Computed values

Calculations on a surface Mo atom (bonded to 2 O and 10 Mo, and to C of the adsorbate; 1.1 Å below the adsorbate-free surface's top heavy atom) beside intact adsorbed RuCpEt(CO)2 on Mo(110) with half a monolayer of O adsorbed at three-fold hollows in a (2×1) pattern (θ = 0.89 nm⁻²) with r2SCAN ΔSCF on r2SCAN+rVV10 geometries (remark: its lab check passed, but had no case like this) yield a core-level Mo 3d5/2 binding energy (from the Fermi level, calibrated to one measured line) of 228.29 eV, a core-level Mo 3d5/2 binding-energy shift (relative to the substrate's own line) of 0.40 eV, an initial-state part of the Mo 3d5/2 shift (relative to the substrate's own line) of 0.47 eV and a final-state (screening) part of the Mo 3d5/2 shift (relative to the substrate's own line) of -0.07 eV.